When rhombohedral Ba₂NF(10-11) with an orthorhombic Ca₂Si(001) overlayer is calculated with r²SCAN+rVV10, the work of separation W_sep is 1.00 J/m^2, the minimum atom–atom distance between film and substrate is 2.21 Å and the interface dipole is 1.89 eV.
When VN(110) with a Ru(0001) overlayer is calculated with r²SCAN+rVV10, the work of separation W_sep is 4.18 J/m^2, the work of adhesion Wad (at most 2γ_metal) is 4.18 J/m^2, the wetting angle θ is 73 degrees and the equilibrium interface separation deq is 1.78 Å.